{"formula": "zincblende SiGe", "case": "As_Si–C_Si pair, compositionally ordered alloy", "xc": "HSE", "remark": "As_Si–C_Si(+1) can rearrange into a lower defect; shallow levels aren't counted", "charge state stable across the entire band gap [e]": 1}
{"formula": "alpha-Al2O3", "sg": "R-3c", "case": "Si_Al–Vac_O pair", "xc": "PBE0", "remark": "Si_Al–v_O(-3) can rearrange into a lower defect; Si_Al–v_O can rearrange into a lower defect; some electrons of Si_Al(-3) may be the host's own", "binding energy Eb (Si_Al′′′ + Vac_O^{×} -> (Si_Al-Vac_O)′′′, positive = bound) [eV]": 3.04}
{"formula": "Mg1 S4 Zn3(001) surface", "sg": "Pm", "case": "terminated by MgS over ZnS, from the bulk band edges", "xc": "HSE", "ionization energy [eV]": 6.43}
{"formula": "rocksalt AgF(100) surface", "sg": "Fm-3m", "case": "terminated by AgF over AgF", "xc": "r²SCAN", "γ_surf [J m-2]": 0.35}